Formula	Space group	Theory	Result
monoclinic PdAu5Ga4	C2/m	r2SCAN	D(EF) with spin-orbit interaction 0.35 per eV per atom
hexagonal Sc4AuInC2	P-6m2	r2SCAN	D(EF) with spin-orbit interaction 0.36 per eV per atom
tetragonal CaLa2SnC	P4/mmm	r2SCAN	D(EF) with spin-orbit interaction 0.16 per eV per atom
hexagonal Sc10Sn3Te3	P-62m	r2SCAN	D(EF) with spin-orbit interaction 0.53 per eV per atom
tetragonal Ti2Ir5GaB2	P4/mbm	r2SCAN	D(EF) with spin-orbit interaction 0.38 per eV per atom
cubic Cr3Ir2N	P4_132	r2SCAN	D(EF) with spin-orbit interaction 0.61 per eV per atom; spin-orbit-corrected cohesive energy E_coh 4.96 eV atom⁻¹
CaIrPtSi2	P4/nmm	r2SCAN	D(EF) with spin-orbit interaction 0.39 per eV per atom; spin-orbit-corrected cohesive energy E_coh 5.60 eV atom⁻¹
tetragonal La2AgBi	P4/mmm	r2SCAN+rVV10	D(EF) with spin-orbit interaction 0.62 per eV per atom